Calculated properties

hybrid DFT (HSE06) predicts that Te on Ge's site in diamond-cubic Ge (Fd-3m) (remark: shallow levels aren't counted) has a charge state stable across the entire band gap of 2 e.
hybrid DFT (HSE06) predicts that a Co_i-Al_Si pair in diamond cubic Si (Fd-3m) (remark: shallow levels aren't counted) has a charge state stable across the entire band gap of 0 e.